[r2SCAN] MAX-phase Mo2GaC, neutral N interstitial defect (N_i), 32-atom simulation cell: N(E) within ~0.4 eV of E_F = 0.491 states/eV per atom
[WC] RhCo2 intermetallic (space group P-6m2, No. 187): N(E) within ~0.4 eV of E_F = 1.157 states/eV per atom, near-E_F spin polarization = -26.40 %, maximum atom-resolved spin moment = 1.942 Bohr magnetons
[PBE] cesium yttrium nitride Cs3Y3N2 (space group P-62m, No. 189): N(E) within ~0.4 eV of E_F = 0.965 states/eV per atom
[r2SCAN] epsilon-zirconium dihydride: N(E) within ~0.4 eV of E_F = 0.226 states/eV per atom